Calculated properties

crystal & symmetry & case & functional & remark & result \\
\hline
cubic TiC & No. 225 & B at an interstitial site (Bᵢ), energetically preferred site, surrounded by 4 C and 4 Ti, B chemical potential from rhombohedral α-B & r2SCAN+rVV10 on rescaled r2SCAN geometries & not checked against measurements & E_sol (no ZPE) 1.97 eV \\
gaseous tetrakis(diethylamido)zirconium (Zr(NEt2)4) & - & C atom (bonded to 2 H, N and C; one of 8 alike), gas phase, single molecule & r2SCAN+rVV10 & - & length of the C–H bond 1.10 Å; length of the C–N bond 1.45 Å; carbon–carbon bond length 1.52 Å \\
clean ruthenium (0001) surface & - & reaction SiMe2(nBu)(NMe2) → C8H20NSi* + H* (by C-H scission; SiMe2(nBu)(NMe2) = butyl(dimethylamino)dimethylsilane), 1.01 nm² supercell, gas pressure 10 Pa & transition-state theory on r2SCAN+rVV10 & this method missed its lab check on sticking probabilities; assumes that the H is carried off; crowded by its periodic images & log10 of the net rate per site in s⁻¹ at 150 °C, ignoring competing reactions 4.3; log10 of the net rate per site in s⁻¹ at 250 °C, ignoring competing reactions 4.3; log10 of the net rate per site in s⁻¹ at 350 °C, ignoring competing reactions 4.2; log10 of the net rate per site in s⁻¹ at 450 °C, ignoring competing reactions 4.2 \\
ZnInGaO4 & R3m & Al on In's site, ordered model, neutral, 1e20 defects/cm³, averaged over directions & PBEsol (partly with r2SCAN force constants) + T-matrix and Boltzmann transport & the same calculation in r2SCAN missed its lab check; the real, disordered material conducts heat much less well & lattice thermal conductivity at 300 K with a boundary scattering length of 20 nm 5.09 W m-1 K-1; lattice thermal conductivity at 300 K with a boundary scattering length of 100 nm 8.96 W m-1 K-1; lattice thermal conductivity at 300 K with a boundary scattering length of 1000 nm 15.2 W m-1 K-1 \\
baddeleyite-type HfO₂ & - & Cr incorporated on the Hf sublattice (CrHf), charge -1, spin 3/2, about C1 symmetry, nucleus: Cr with 6 O at 1.92 to 2.23 Å, part of the defect and with the most spin & PBEsol on HSE06 geometries & not checked against measurements & ⁵³Cr quadrupolar coupling constant C_Q 4.98 MHz \\
B4 ZnO & - & H-Li pair (Hᵢ–Li(Zn)), ground-state configuration in each charge state & HSE & not checked against measurements & hydrostatic strain-induced shift in formation energy for charge state q = 0 at ΔV/V = -1.5% 25 meV; hydrostatic strain-induced shift in formation energy for charge state q = 0 at ΔV/V = +1.5% -32 meV; E_form(ε_biax = -2%) − E_form(ε_biax = 0), (001) plane, q = 0 3 meV; E_form(ε_biax = +2%) − E_form(ε_biax = 0), (001) plane, q = 0 -24 meV; ΔE_f (q = 0) at -1% strain under uniaxial stress along [100] 1 meV; ΔE_f (q = 0) at +1% strain under uniaxial stress along [100] -3 meV \\
gas-phase reaction HfCp(NMe2)3 + NH3 → HfCp(NH2)(NMe2)2 + HNMe2 & - & - & CCSD(T)//PBE0-D3(BJ) & not checked against measurements & reaction enthalpy ΔH_r at T = 298 K 3.2 kJ/mol \\
Si(111), with one H on each top Si atom, after replacing 2.6 H per nm² by F & - & 1.15 nm² cell & r2SCAN+rVV10 & this method missed its lab check on level shifts & ΔE_vac vs. the unmodified surface (referenced to the potential deep in the slab) 0.62 eV \\
C₂H₅* → C₂H₄* + H* on Si-terminated TiSi(210) (b < c < a) & - & - & RPBE//rev-vdW-DF2 & - & barrier height from the adsorbed reactant to the transition state 0.76 eV \\
Si adatom on the Pt-terminated (101) surface of I4/mmm Pt₂Si & - & without reconstruction, thermodynamically most stable termination & PBEsol + transition-state theory with r2SCAN vibrations & the same calculation in r2SCAN missed its lab check on pure metals' adatoms; this ideal face wouldn't be stable in equilibrium & decimal logarithm of the defect diffusivity in cm²/s for surface migration along [010] at 300 °C -6.8; log10 of the surface mass-transport diffusivity δD (cm³/s) at 100 °C along [010], stoichiometric crystal -29.0; log10 of the surface mass-transport diffusivity δD (cm³/s) at 300 °C along [010], stoichiometric crystal -22.4; log10 of the surface mass-transport diffusivity δD (cm³/s) at 400 °C along [010], stoichiometric crystal -20.6 \\
detachment of the CCHCHCHCH ring from Rh(cyclo[CCHCHCHCH])(CH₂CHCHCH₂)* on Rh(111), with the ring and Rh(CH₂CHCHCH₂) both remaining adsorbed & - & - & RPBE//rev-vdW-DF2 & this method puts whole depositions too far uphill & reaction energy E_rxn, non-interacting separate adsorbates 0.83 eV \\
(2,4-dimethylpentadienyl)(ethylcyclopentadienyl)ruthenium adsorbed on amorphous SiO2 with 2.1 OSiMe3 and 2.1 OH per nm² & - & molecular adsorbate, areal density 0.69 nm⁻² & r2SCAN+rVV10 & distant slab atoms move, so it may depend on the cell's size; one small patch, and a learned potential made the glass; the surface is metastable, as it has a lower form & slab deformation energy 0.35 eV; ΔE_def of the adsorbate 0.04 eV; interaction energy between the distorted adsorbate and distorted surface -1.24 eV; nonlocal vdW term of the adsorption energy -0.75 eV \\